Simulation summary

| compound | symmetry | case | functional | remark | distance from La to Si (the 2 nearest Si among the neighbors of La and of its starting site) [Å] | stretching force constant between La and Si (the 2 nearest Si among the neighbors of La and of its starting site) [eV/Å²] | distance from La to C (the 4 nearest C among the neighbors of La and of its starting site) [Å] | stretching force constant between La and C (the 4 nearest C among the neighbors of La and of its starting site) [eV/Å²] | distance from La to Si (the 3rd to 4th nearest Si among the neighbors of La and of its starting site) [Å] | stretching force constant between La and Si (the 3rd to 4th nearest Si among the neighbors of La and of its starting site) [eV/Å²] |
|---|---|---|---|---|---|---|---|---|---|---|
| 3C-SiC | F-43m | La on C's site, charge +3, La relaxed off the site | GGA-PBEsol | from a small supercell, whose images affect the defect strongly | 2.52 | 12.9 | 2.60 | 3.1 | 2.80 | 7.1 |